Relaxed structures from a DFT study of IrCp(CO)2 adsorbed on Ir(211) precovered with 7.7 O per nm²

They can include metastable forms and reference structures, such as a clean host or a free molecule. Learned potentials proposed many of the starting structures, and made any amorphous part.

A slab (C7H5Ir121O16), relaxed in rev-vdW-DF2 with the first 60 atoms held:
149
Lattice="13.643 0 0 -2.7286 13.3674 0 0 0 27.5" pbc="T T F"
Ir 6.822 0 6
Ir -0.273 1.337 6
Ir 6.276 2.674 6
Ir -0.819 4.01 6
Ir 5.73 5.347 6
Ir -1.364 6.684 6
Ir 5.184 8.02 6
Ir -1.91 9.357 6
Ir 4.639 10.694 6
Ir -2.456 12.031 6
Ir 2.183 0.446 6.788
Ir 8.732 1.782 6.788
Ir 1.637 3.119 6.788
Ir 8.186 4.456 6.788
Ir 1.091 5.792 6.788
Ir 7.64 7.129 6.788
Ir 0.546 8.466 6.788
Ir 7.094 9.803 6.788
Ir 0 11.139 6.788
Ir 6.549 12.476 6.788
Ir 11.187 0.891 7.575
Ir 4.093 2.228 7.575
Ir 10.642 3.565 7.575
Ir 3.547 4.901 7.575
Ir 10.096 6.238 7.575
Ir 3.002 7.575 7.575
Ir 9.55 8.912 7.575
Ir 2.456 10.248 7.575
Ir 9.004 11.585 7.575
Ir 1.91 12.922 7.575
Ir 0 0 8.363
Ir 6.549 1.337 8.363
Ir -0.546 2.674 8.363
Ir 6.003 4.01 8.363
Ir -1.091 5.347 8.363
Ir 5.457 6.684 8.363
Ir -1.637 8.02 8.363
Ir 4.912 9.357 8.363
Ir -2.183 10.694 8.363
Ir 4.366 12.031 8.363
Ir 9.004 0.446 9.151
Ir 1.91 1.782 9.151
Ir 8.459 3.119 9.151
Ir 1.364 4.456 9.151
Ir 7.913 5.792 9.151
Ir 0.819 7.129 9.151
Ir 7.367 8.466 9.151
Ir 0.273 9.803 9.151
Ir 6.822 11.139 9.151
Ir -0.273 12.476 9.151
Ir 4.366 0.891 9.938
Ir 10.914 2.228 9.938
Ir 3.82 3.565 9.938
Ir 10.369 4.901 9.938
Ir 3.274 6.238 9.938
Ir 9.823 7.575 9.938
Ir 2.729 8.912 9.938
Ir 9.277 10.248 9.938
Ir 2.183 11.585 9.938
Ir 8.732 12.922 9.938
Ir 13.357 1.336 10.702
Ir 6.258 2.666 10.697
Ir 12.799 4.003 10.705
Ir 5.716 5.344 10.717
Ir 12.258 6.676 10.693
Ir 5.165 8.028 10.72
Ir 11.714 9.359 10.706
Ir 4.633 10.688 10.724
Ir 11.165 12.023 10.71
Ir 4.082 13.356 10.712
Ir 7.098 9.813 11.436
Ir 2.166 0.427 11.537
Ir 8.715 1.783 11.476
Ir 1.622 3.13 11.478
Ir 8.173 4.441 11.49
Ir 1.066 5.782 11.533
Ir 7.642 7.128 11.476
Ir 0.521 8.448 11.512
Ir -0.023 11.123 11.491
Ir 6.542 12.482 11.474
Ir 11.179 0.9 12.284
Ir 4.115 2.232 12.289
Ir 10.631 3.567 12.279
Ir 3.57 4.895 12.278
Ir 10.078 6.229 12.294
Ir 3.028 7.59 12.271
Ir 9.555 8.912 12.303
Ir 2.48 10.262 12.269
Ir 8.979 11.583 12.312
Ir 1.943 12.917 12.25
Ir 13.618 0.025 13.059
Ir 6.522 1.368 13.08
Ir 13.06 2.671 13.079
Ir 6.018 3.994 13.127
Ir 12.52 5.34 13.063
Ir 5.463 6.671 13.091
Ir 11.974 7.968 13.05
Ir 11.419 10.692 13.118
Ir 4.882 9.306 13.172
Ir 4.326 12.056 13.156
Ir 1.846 1.798 13.801
Ir 8.426 3.13 13.843
Ir 7.904 5.781 13.806
Ir 7.389 8.471 13.767
Ir 9.008 0.457 13.853
Ir 1.263 4.42 13.904
Ir 0.763 7.114 13.915
Ir 0.171 9.736 13.869
Ir 6.82 11.151 13.888
Ir -0.315 12.556 13.918
Ir 4.357 0.912 14.593
Ir 3.831 3.516 14.638
Ir 3.291 6.268 14.646
Ir 2.698 8.875 14.604
Ir 2.153 11.62 14.634
Ir 11.04 2.276 14.661
Ir 10.424 4.94 14.665
Ir 9.85 7.556 14.657
Ir 9.274 10.286 14.669
Ir 8.844 12.91 14.672
O -1.169 10.959 14.834
O 6.037 9.504 14.878
O 5.415 12.281 14.877
O 8.954 1.889 15.32
O 1.861 3.093 15.342
O 1.366 5.83 15.364
O 0.765 8.53 15.392
Ir 5.784 5.308 15.487
O 0.817 12.727 15.651
O 3.042 10.364 15.773
O 11.736 0.97 15.933
O 11.16 3.724 15.95
O 10.437 6.33 16.017
O 9.887 8.982 15.955
O 9.299 11.636 16.057
C 4.284 6.456 16.363
C 4.882 1.658 16.573
C 7 6.248 16.565
H 7.003 0.879 16.676
C 6.332 1.735 16.744
C 4.375 3.054 16.707
H 4.341 0.885 17.139
C 6.706 3.014 17.067
C 5.539 3.894 17.118
H 3.422 3.212 17.224
H 7.723 3.328 17.302
O 7.646 6.796 17.347
O 4.143 6.96 17.419
H 5.402 4.52 18.009

A slab (C7H5Ir121O16), relaxed in rev-vdW-DF2 with the first 60 atoms held:
149
Lattice="13.643 0 0 -2.7286 13.3674 0 0 0 27.5" pbc="T T F"
Ir 6.822 0 6
Ir -0.273 1.337 6
Ir 6.276 2.674 6
Ir -0.819 4.01 6
Ir 5.73 5.347 6
Ir -1.364 6.684 6
Ir 5.184 8.02 6
Ir -1.91 9.357 6
Ir 4.639 10.694 6
Ir -2.456 12.031 6
Ir 2.183 0.446 6.788
Ir 8.732 1.782 6.788
Ir 1.637 3.119 6.788
Ir 8.186 4.456 6.788
Ir 1.091 5.792 6.788
Ir 7.64 7.129 6.788
Ir 0.546 8.466 6.788
Ir 7.094 9.803 6.788
Ir 0 11.139 6.788
Ir 6.549 12.476 6.788
Ir 11.187 0.891 7.575
Ir 4.093 2.228 7.575
Ir 10.642 3.565 7.575
Ir 3.547 4.901 7.575
Ir 10.096 6.238 7.575
Ir 3.002 7.575 7.575
Ir 9.55 8.912 7.575
Ir 2.456 10.248 7.575
Ir 9.004 11.585 7.575
Ir 1.91 12.922 7.575
Ir 0 0 8.363
Ir 6.549 1.337 8.363
Ir -0.546 2.674 8.363
Ir 6.003 4.01 8.363
Ir -1.091 5.347 8.363
Ir 5.457 6.684 8.363
Ir -1.637 8.02 8.363
Ir 4.912 9.357 8.363
Ir -2.183 10.694 8.363
Ir 4.366 12.031 8.363
Ir 9.004 0.446 9.151
Ir 1.91 1.782 9.151
Ir 8.459 3.119 9.151
Ir 1.364 4.456 9.151
Ir 7.913 5.792 9.151
Ir 0.819 7.129 9.151
Ir 7.367 8.466 9.151
Ir 0.273 9.803 9.151
Ir 6.822 11.139 9.151
Ir -0.273 12.476 9.151
Ir 4.366 0.891 9.938
Ir 10.914 2.228 9.938
Ir 3.82 3.565 9.938
Ir 10.369 4.901 9.938
Ir 3.274 6.238 9.938
Ir 9.823 7.575 9.938
Ir 2.729 8.912 9.938
Ir 9.277 10.248 9.938
Ir 2.183 11.585 9.938
Ir 8.732 12.922 9.938
Ir 13.358 1.324 10.729
Ir 6.26 2.666 10.698
Ir 12.798 3.998 10.709
Ir 5.714 5.344 10.716
Ir 12.255 6.675 10.698
Ir 5.163 8.028 10.719
Ir 11.716 9.364 10.719
Ir 4.627 10.686 10.724
Ir 11.163 12.027 10.7
Ir 4.096 13.36 10.701
Ir 7.095 9.81 11.437
Ir 2.153 0.434 11.515
Ir 8.717 1.781 11.476
Ir 1.619 3.131 11.474
Ir 8.175 4.443 11.49
Ir 1.062 5.783 11.529
Ir 7.641 7.127 11.473
Ir 0.515 8.447 11.487
Ir -0.043 11.134 11.512
Ir 6.538 12.482 11.468
Ir 1.938 12.915 12.247
Ir 11.189 0.892 12.293
Ir 4.115 2.231 12.298
Ir 10.633 3.567 12.28
Ir 3.569 4.894 12.279
Ir 10.084 6.227 12.294
Ir 3.02 7.584 12.269
Ir 9.556 8.912 12.302
Ir 2.477 10.254 12.271
Ir 8.957 11.575 12.314
Ir 13.592 0.038 13.139
Ir 6.527 1.368 13.072
Ir 13.064 2.659 13.088
Ir 6.019 3.992 13.126
Ir 12.516 5.339 13.067
Ir 5.461 6.667 13.087
Ir 11.978 8.006 13.061
Ir 11.438 10.628 13.142
Ir 4.319 12.052 13.141
Ir 4.875 9.292 13.178
Ir 1.883 1.828 13.789
Ir 8.423 3.135 13.842
Ir 7.903 5.782 13.805
Ir 7.385 8.459 13.767
Ir 0.227 9.75 13.81
Ir 8.993 0.448 13.854
Ir 1.254 4.429 13.915
Ir 0.743 7.109 13.912
Ir 6.789 11.147 13.88
Ir -0.156 12.52 13.86
O -2.014 12.123 14.542
Ir 4.375 0.894 14.613
Ir 3.838 3.516 14.643
Ir 2.701 8.876 14.611
Ir 2.14 11.616 14.609
Ir 11.018 2.281 14.662
Ir 10.429 4.942 14.666
Ir 3.293 6.272 14.652
Ir 9.854 7.563 14.659
Ir 9.244 10.259 14.678
Ir 8.73 12.879 14.682
O 6.03 9.487 14.876
O 5.379 12.276 14.876
O 8.939 1.891 15.316
O 1.863 3.103 15.347
O 1.37 5.847 15.365
O 0.721 8.566 15.362
Ir 5.787 5.319 15.485
O 0.827 12.73 15.715
O 2.959 10.371 15.809
O 11.681 0.947 15.927
O 11.144 3.721 15.959
O 10.431 6.329 16.018
O 9.859 8.973 15.979
O 9.093 11.588 16.085
C 4.288 6.476 16.363
C 4.851 1.688 16.594
C 7.003 6.261 16.563
H 6.963 0.882 16.698
C 4.365 3.091 16.722
C 6.302 1.747 16.761
C 6.693 3.024 17.076
C 5.537 3.917 17.127
H 4.294 0.922 17.153
H 3.41 3.267 17.231
H 7.715 3.325 17.306
O 7.646 6.807 17.348
O 4.156 6.986 17.417
H 5.412 4.55 18.014

A slab (C7H5Ir121O16), relaxed in rev-vdW-DF2 with the first 60 atoms held:
149
Lattice="13.643 0 0 -2.7286 13.3674 0 0 0 27.5" pbc="T T F"
Ir 6.822 0 6
Ir -0.273 1.337 6
Ir 6.276 2.674 6
Ir -0.819 4.01 6
Ir 5.73 5.347 6
Ir -1.364 6.684 6
Ir 5.184 8.02 6
Ir -1.91 9.357 6
Ir 4.639 10.694 6
Ir -2.456 12.031 6
Ir 2.183 0.446 6.788
Ir 8.732 1.782 6.788
Ir 1.637 3.119 6.788
Ir 8.186 4.456 6.788
Ir 1.091 5.792 6.788
Ir 7.64 7.129 6.788
Ir 0.546 8.466 6.788
Ir 7.094 9.803 6.788
Ir 0 11.139 6.788
Ir 6.549 12.476 6.788
Ir 11.187 0.891 7.575
Ir 4.093 2.228 7.575
Ir 10.642 3.565 7.575
Ir 3.547 4.901 7.575
Ir 10.096 6.238 7.575
Ir 3.002 7.575 7.575
Ir 9.55 8.912 7.575
Ir 2.456 10.248 7.575
Ir 9.004 11.585 7.575
Ir 1.91 12.922 7.575
Ir 0 0 8.363
Ir 6.549 1.337 8.363
Ir -0.546 2.674 8.363
Ir 6.003 4.01 8.363
Ir -1.091 5.347 8.363
Ir 5.457 6.684 8.363
Ir -1.637 8.02 8.363
Ir 4.912 9.357 8.363
Ir -2.183 10.694 8.363
Ir 4.366 12.031 8.363
Ir 9.004 0.446 9.151
Ir 1.91 1.782 9.151
Ir 8.459 3.119 9.151
Ir 1.364 4.456 9.151
Ir 7.913 5.792 9.151
Ir 0.819 7.129 9.151
Ir 7.367 8.466 9.151
Ir 0.273 9.803 9.151
Ir 6.822 11.139 9.151
Ir -0.273 12.476 9.151
Ir 4.366 0.891 9.938
Ir 10.914 2.228 9.938
Ir 3.82 3.565 9.938
Ir 10.369 4.901 9.938
Ir 3.274 6.238 9.938
Ir 9.823 7.575 9.938
Ir 2.729 8.912 9.938
Ir 9.277 10.248 9.938
Ir 2.183 11.585 9.938
Ir 8.732 12.922 9.938
Ir 13.354 1.34 10.704
Ir 6.256 2.664 10.697
Ir 12.798 4.015 10.723
Ir 5.712 5.343 10.716
Ir 12.259 6.677 10.688
Ir 5.178 8.027 10.7
Ir 11.715 9.346 10.723
Ir 4.627 10.693 10.717
Ir 11.165 12.021 10.715
Ir 4.081 13.353 10.714
Ir 7.082 9.811 11.442
Ir 2.159 0.425 11.54
Ir 8.714 1.783 11.474
Ir 1.623 3.125 11.482
Ir 8.17 4.438 11.485
Ir 1.069 5.769 11.506
Ir 7.636 7.128 11.472
Ir 0.514 8.429 11.523
Ir -0.02 11.134 11.452
Ir 6.545 12.484 11.474
Ir 11.183 0.9 12.285
Ir 4.108 2.223 12.288
Ir 10.64 3.578 12.286
Ir 3.564 4.892 12.283
Ir 10.055 6.225 12.298
Ir 3.029 7.596 12.268
Ir 9.549 8.912 12.301
Ir 2.457 10.259 12.27
Ir 8.983 11.588 12.313
Ir 1.929 12.919 12.253
Ir 13.623 0.032 13.072
Ir 6.519 1.361 13.079
Ir 13.06 2.682 13.091
Ir 6.005 3.985 13.118
Ir 12.511 5.286 13.129
Ir 5.461 6.673 13.074
Ir 11.915 8.055 13.096
Ir 4.911 9.314 13.137
Ir 11.439 10.696 13.127
Ir 4.31 12.053 13.163
Ir 1.85 1.792 13.808
Ir 8.409 3.121 13.838
Ir 7.879 5.765 13.798
Ir 7.383 8.467 13.764
Ir 0.253 9.775 13.798
Ir 9.002 0.446 13.851
Ir 1.296 4.416 13.919
Ir 1.007 7.19 13.936
Ir 6.822 11.162 13.895
Ir -0.352 12.537 13.931
O -0.905 6.811 14.465
Ir 4.35 0.901 14.592
Ir 3.846 3.513 14.646
Ir 2.732 8.959 14.622
Ir 2.146 11.577 14.627
Ir 11.031 2.265 14.668
Ir 10.317 4.914 14.673
Ir 3.349 6.314 14.652
Ir 9.745 7.539 14.661
Ir 9.265 10.302 14.67
Ir 8.844 12.918 14.677
O 6.041 9.507 14.876
O -1.118 10.857 14.855
O 5.399 12.272 14.882
O 8.949 1.874 15.312
O 1.881 3.085 15.356
O 1.445 5.858 15.396
Ir 5.781 5.298 15.483
O 0.813 12.725 15.641
O 11.728 0.97 15.947
O 9.849 8.977 15.947
O 11.105 3.722 15.95
O 10.241 6.294 16.043
O 2.778 10.263 15.963
O 9.3 11.642 16.064
C 4.259 6.409 16.412
C 4.906 1.634 16.571
C 6.942 6.296 16.576
H 7.026 0.856 16.667
C 6.356 1.712 16.735
C 4.4 3.032 16.707
H 4.369 0.862 17.142
C 6.733 2.991 17.051
C 5.567 3.872 17.109
H 3.45 3.188 17.23
H 7.752 3.305 17.279
O 7.547 6.878 17.365
O 4.095 6.832 17.498
H 5.436 4.492 18.004

A slab (C7H5Ir121O16), relaxed in rev-vdW-DF2 with the first 60 atoms held:
149
Lattice="13.643 0 0 -2.7286 13.3674 0 0 0 27.5" pbc="T T F"
Ir 6.822 0 6
Ir -0.273 1.337 6
Ir 6.276 2.674 6
Ir -0.819 4.01 6
Ir 5.73 5.347 6
Ir -1.364 6.684 6
Ir 5.184 8.02 6
Ir -1.91 9.357 6
Ir 4.639 10.694 6
Ir -2.456 12.031 6
Ir 2.183 0.446 6.788
Ir 8.732 1.782 6.788
Ir 1.637 3.119 6.788
Ir 8.186 4.456 6.788
Ir 1.091 5.792 6.788
Ir 7.64 7.129 6.788
Ir 0.546 8.466 6.788
Ir 7.094 9.803 6.788
Ir 0 11.139 6.788
Ir 6.549 12.476 6.788
Ir 11.187 0.891 7.575
Ir 4.093 2.228 7.575
Ir 10.642 3.565 7.575
Ir 3.547 4.901 7.575
Ir 10.096 6.238 7.575
Ir 3.002 7.575 7.575
Ir 9.55 8.912 7.575
Ir 2.456 10.248 7.575
Ir 9.004 11.585 7.575
Ir 1.91 12.922 7.575
Ir 0 0 8.363
Ir 6.549 1.337 8.363
Ir -0.546 2.674 8.363
Ir 6.003 4.01 8.363
Ir -1.091 5.347 8.363
Ir 5.457 6.684 8.363
Ir -1.637 8.02 8.363
Ir 4.912 9.357 8.363
Ir -2.183 10.694 8.363
Ir 4.366 12.031 8.363
Ir 9.004 0.446 9.151
Ir 1.91 1.782 9.151
Ir 8.459 3.119 9.151
Ir 1.364 4.456 9.151
Ir 7.913 5.792 9.151
Ir 0.819 7.129 9.151
Ir 7.367 8.466 9.151
Ir 0.273 9.803 9.151
Ir 6.822 11.139 9.151
Ir -0.273 12.476 9.151
Ir 4.366 0.891 9.938
Ir 10.914 2.228 9.938
Ir 3.82 3.565 9.938
Ir 10.369 4.901 9.938
Ir 3.274 6.238 9.938
Ir 9.823 7.575 9.938
Ir 2.729 8.912 9.938
Ir 9.277 10.248 9.938
Ir 2.183 11.585 9.938
Ir 8.732 12.922 9.938
Ir 13.348 1.337 10.705
Ir 6.261 2.665 10.688
Ir 12.796 4.006 10.72
Ir 5.717 5.348 10.699
Ir 12.256 6.669 10.699
Ir 5.158 8.035 10.708
Ir 11.711 9.359 10.699
Ir 4.629 10.686 10.724
Ir 11.163 12.021 10.701
Ir 4.081 13.357 10.7
Ir 7.099 9.811 11.433
Ir 2.165 0.415 11.517
Ir 8.714 1.78 11.471
Ir 1.623 3.122 11.452
Ir 8.155 4.447 11.477
Ir 1.069 5.787 11.514
Ir 7.627 7.133 11.482
Ir 0.521 8.469 11.492
Ir -0.023 11.12 11.496
Ir 6.547 12.47 11.451
Ir 1.942 12.916 12.244
Ir 11.181 0.9 12.299
Ir 4.104 2.242 12.311
Ir 10.635 3.559 12.305
Ir 3.55 4.9 12.256
Ir 10.087 6.228 12.29
Ir 3.021 7.583 12.303
Ir 9.547 8.909 12.296
Ir 2.475 10.269 12.26
Ir 8.979 11.582 12.306
Ir 11.956 7.998 13.031
Ir 10.88 13.35 13.048
Ir 6.543 1.375 13.079
Ir 13.053 2.646 13.135
Ir 6.015 4.01 13.112
Ir 12.475 5.343 13.116
Ir 5.476 6.668 13.063
Ir 11.415 10.684 13.114
Ir 4.878 9.332 13.17
Ir 4.326 12.055 13.163
Ir 8.995 0.467 13.774
Ir 1.907 1.764 13.811
Ir 8.43 3.09 13.792
Ir 7.908 5.809 13.794
Ir 7.381 8.485 13.769
Ir 0.847 7.171 13.885
Ir 0.177 9.737 13.889
Ir 6.812 11.13 13.887
Ir -0.305 12.54 13.916
Ir 1.354 4.442 13.98
Ir 4.369 0.927 14.577
Ir 2.7 8.884 14.6
Ir 2.158 11.617 14.634
Ir 10.833 2.223 14.673
Ir 3.909 3.526 14.675
Ir 10.298 4.874 14.664
Ir 3.338 6.297 14.666
Ir 9.843 7.571 14.652
Ir 9.274 10.285 14.671
Ir 8.815 12.909 14.666
O -0.113 5.625 14.814
O -1.168 10.955 14.836
O 0.511 2.761 14.861
O 6.007 9.489 14.888
O 5.446 12.349 14.875
O 0.771 8.527 15.423
Ir 5.882 5.407 15.507
O 2.547 4.69 15.646
O 0.834 12.752 15.654
O 3.03 10.347 15.795
O 11.513 0.967 15.972
O 10.756 3.591 16.042
O 10.418 6.296 15.976
O 9.888 8.978 15.964
O 9.288 11.644 16.051
C 4.501 6.671 16.301
H 7.367 0.855 16.377
C 5.221 1.57 16.431
C 6.686 1.699 16.484
C 4.678 2.952 16.635
C 7.128 6.22 16.634
C 7.044 2.978 16.808
H 8.064 3.313 17.008
C 5.847 3.826 16.98
H 4.796 0.786 17.079
H 3.784 3.05 17.263
O 4.401 7.346 17.263
O 7.798 6.699 17.44
H 5.768 4.345 17.946

A slab (C7H5Ir121O16), relaxed in rev-vdW-DF2 with the first 60 atoms held:
149
Lattice="13.643 0 0 -2.7286 13.3674 0 0 0 27.5" pbc="T T F"
Ir 6.822 0 6
Ir -0.273 1.337 6
Ir 6.276 2.674 6
Ir -0.819 4.01 6
Ir 5.73 5.347 6
Ir -1.364 6.684 6
Ir 5.184 8.02 6
Ir -1.91 9.357 6
Ir 4.639 10.694 6
Ir -2.456 12.031 6
Ir 2.183 0.446 6.788
Ir 8.732 1.782 6.788
Ir 1.637 3.119 6.788
Ir 8.186 4.456 6.788
Ir 1.091 5.792 6.788
Ir 7.64 7.129 6.788
Ir 0.546 8.466 6.788
Ir 7.094 9.803 6.788
Ir 0 11.139 6.788
Ir 6.549 12.476 6.788
Ir 11.187 0.891 7.575
Ir 4.093 2.228 7.575
Ir 10.642 3.565 7.575
Ir 3.547 4.901 7.575
Ir 10.096 6.238 7.575
Ir 3.002 7.575 7.575
Ir 9.55 8.912 7.575
Ir 2.456 10.248 7.575
Ir 9.004 11.585 7.575
Ir 1.91 12.922 7.575
Ir 0 0 8.363
Ir 6.549 1.337 8.363
Ir -0.546 2.674 8.363
Ir 6.003 4.01 8.363
Ir -1.091 5.347 8.363
Ir 5.457 6.684 8.363
Ir -1.637 8.02 8.363
Ir 4.912 9.357 8.363
Ir -2.183 10.694 8.363
Ir 4.366 12.031 8.363
Ir 9.004 0.446 9.151
Ir 1.91 1.782 9.151
Ir 8.459 3.119 9.151
Ir 1.364 4.456 9.151
Ir 7.913 5.792 9.151
Ir 0.819 7.129 9.151
Ir 7.367 8.466 9.151
Ir 0.273 9.803 9.151
Ir 6.822 11.139 9.151
Ir -0.273 12.476 9.151
Ir 4.366 0.891 9.938
Ir 10.914 2.228 9.938
Ir 3.82 3.565 9.938
Ir 10.369 4.901 9.938
Ir 3.274 6.238 9.938
Ir 9.823 7.575 9.938
Ir 2.729 8.912 9.938
Ir 9.277 10.248 9.938
Ir 2.183 11.585 9.938
Ir 8.732 12.922 9.938
Ir 13.346 1.324 10.713
Ir 6.255 2.669 10.697
Ir 12.795 4.013 10.709
Ir 5.699 5.35 10.714
Ir 12.254 6.673 10.715
Ir 5.156 8.007 10.711
Ir 11.714 9.354 10.698
Ir 4.61 10.695 10.712
Ir 11.156 12.033 10.711
Ir 4.071 13.356 10.719
Ir 2.176 0.445 11.442
Ir 1.075 5.788 11.44
Ir 7.632 7.127 11.441
Ir 6.534 12.474 11.448
Ir 8.713 1.768 11.488
Ir 1.611 3.117 11.499
Ir 8.151 4.462 11.48
Ir 0.524 8.456 11.487
Ir 7.067 9.794 11.494
Ir -0.032 11.141 11.479
Ir 11.197 0.891 12.341
Ir 4.087 2.232 12.292
Ir 10.651 3.559 12.287
Ir 3.547 4.905 12.307
Ir 10.093 6.231 12.303
Ir 2.988 7.57 12.299
Ir 9.546 8.923 12.306
Ir 2.474 10.257 12.302
Ir 9.009 11.589 12.302
Ir 1.912 12.914 12.298
Ir 6.54 1.362 13.092
Ir 13.09 2.668 13.075
Ir 5.999 3.986 13.086
Ir 11.994 8.046 13.081
Ir 4.888 9.353 13.071
Ir -2.168 10.671 13.09
Ir 12.526 5.347 13.172
Ir 5.432 6.669 13.177
Ir 4.345 12.038 13.165
Ir 10.896 13.36 13.165
Ir 9.011 0.507 13.838
Ir 1.897 1.815 13.81
Ir 8.411 3.119 13.762
Ir 1.363 4.422 13.822
Ir 7.892 5.766 13.799
Ir 0.791 7.145 13.811
Ir 7.329 8.475 13.806
Ir 0.273 9.799 13.768
Ir 6.815 11.061 13.823
Ir -0.282 12.454 13.793
Ir 10.898 2.346 14.64
Ir 8.715 12.807 14.59
Ir 4.434 0.895 14.662
Ir 3.83 3.549 14.668
Ir 10.295 4.931 14.693
Ir 3.261 6.258 14.672
Ir 9.91 7.551 14.655
Ir 2.716 8.874 14.659
Ir 9.289 10.256 14.658
Ir 2.113 11.612 14.668
O 1.133 0.238 14.886
O 0.04 5.567 14.886
O 6.589 6.911 14.89
O 5.527 12.274 14.858
O 10.029 9.032 15.918
O 2.754 10.314 15.948
O 11.622 0.902 16.023
O 4.426 2.296 16.005
O 10.895 3.639 16.019
O 3.85 4.956 15.983
O 3.21 7.629 16.047
O 10.273 6.298 16.065
O 2.074 12.962 16.056
O 8.983 11.614 16.163
H -1.33 10.883 16.258
C 12.647 0.847 16.968
H -0.755 13.323 17.249
O 13.258 1.824 17.29
C -1.554 11.231 17.266
Ir 10.137 12.295 17.761
C -1.247 12.516 17.786
H 11.054 9.444 18.173
C 11.41 10.463 18.284
C 8.555 12.612 18.701
C -1.799 12.601 19.111
O 7.612 12.801 19.333
C 11.266 11.309 19.418
H 1.004 0.087 19.779
H 10.776 11.044 20.352
